{"compound": "Ni2Cu2Al3", "space_group": "R3m", "system": "(11-20) surface, 4.0 Å film", "method": "PBEsol+DMFT", "largest lasting moment of a d shell in the paramagnet [μB]": 0.311, "largest instantaneous moment of a d shell [μB]": 0.983, "mass enhancement of the quasiparticles": 1.640}
{"compound": "MnFeCo3PtNi2", "space_group": "P2/m", "method": "PBEsol+DMFT", "largest lasting moment of a d shell in the paramagnet [μB]": 3.526, "largest instantaneous moment of a d shell [μB]": 3.695}
{"compound": "Heusler AlCo2Ti", "space_group": "#225", "system": "Al-site Si, 1 out of 8", "method": "PBEsol+DMFT", "largest lasting moment of a d shell in the paramagnet [μB]": 0.376, "largest instantaneous moment of a d shell [μB]": 1.582}
{"compound": "FeScRbCl6", "space_group": "#149", "method": "PBEsol+DMFT", "largest lasting moment of a d shell in the paramagnet [μB]": 3.873, "largest instantaneous moment of a d shell [μB]": 3.890}
{"compound": "(100) AlFe2B2 surface", "space_group": "#127", "system": "8.3-Å-thick slab", "method": "PBEsol+DMFT", "largest lasting moment of a d shell in the paramagnet [μB]": 0.947, "largest instantaneous moment of a d shell [μB]": 1.868, "mass enhancement of the quasiparticles": 2.297}
{"compound": "AlNb2HfC2", "space_group": "#194", "method": "PBEsol+DMFT", "largest lasting moment of a d shell in the paramagnet [μB]": 0.033, "largest instantaneous moment of a d shell [μB]": 1.688}
{"compound": "(100) Pd2CoFe surface", "space_group": "#139", "system": "5.6-Å-thick slab", "method": "PBEsol+DMFT", "largest lasting moment of a d shell in the paramagnet [μB]": 2.967, "largest instantaneous moment of a d shell [μB]": 3.055}
{"compound": "Ni2PtCo2", "space_group": "#12", "method": "PBEsol+DMFT", "largest lasting moment of a d shell in the paramagnet [μB]": 1.103, "largest instantaneous moment of a d shell [μB]": 1.720, "mass enhancement of the quasiparticles": 2.491}
{"compound": "CaNi4Si6", "space_group": "I-42m", "system": "(001) surface, 8.4 Å film", "method": "PBEsol+DMFT", "largest lasting moment of a d shell in the paramagnet [μB]": 0.037, "largest instantaneous moment of a d shell [μB]": 0.965, "mass enhancement of the quasiparticles": 1.081}
{"compound": "PdPt3Fe4", "space_group": "#123", "system": "neutral H interstitial, 32-site supercell", "method": "PBEsol+DMFT", "largest lasting moment of a d shell in the paramagnet [μB]": 2.705, "largest instantaneous moment of a d shell [μB]": 2.892}
{"compound": "Ga2Rh2Sr", "space_group": "#139", "method": "PBEsol+DMFT", "largest lasting moment of a d shell in the paramagnet [μB]": 0.000, "largest instantaneous moment of a d shell [μB]": 1.130, "mass enhancement of the quasiparticles": 1.040}
{"compound": "Zn4RuSc2", "space_group": "#129", "system": "Sc-site Y (10-fold site), 1 out of 8", "method": "PBEsol+DMFT", "largest lasting moment of a d shell in the paramagnet [μB]": 0.036, "largest instantaneous moment of a d shell [μB]": 1.378}
{"compound": "TaSn2VSe8", "space_group": "#10", "method": "PBEsol+DMFT", "largest lasting moment of a d shell in the paramagnet [μB]": 1.396, "largest instantaneous moment of a d shell [μB]": 2.153}
{"compound": "Ti3NbO8", "space_group": "#8", "system": "neutral O monovacancy (site 6 of 8), 36-site supercell", "method": "PBEsol+DMFT", "largest lasting moment of a d shell in the paramagnet [μB]": 0.179, "largest instantaneous moment of a d shell [μB]": 1.436}
{"compound": "TaWCr2", "space_group": "Fm-3m", "system": "(110) surface, 4.3 Å film", "method": "PBEsol+DMFT", "largest lasting moment of a d shell in the paramagnet [μB]": 0.500, "largest instantaneous moment of a d shell [μB]": 2.061, "mass enhancement of the quasiparticles": 1.355}
{"compound": "Ga4Mn", "space_group": "#166", "system": "Mn-site Cu, 1 out of 6", "method": "PBEsol+DMFT", "largest lasting moment of a d shell in the paramagnet [μB]": 0.869, "largest instantaneous moment of a d shell [μB]": 2.073}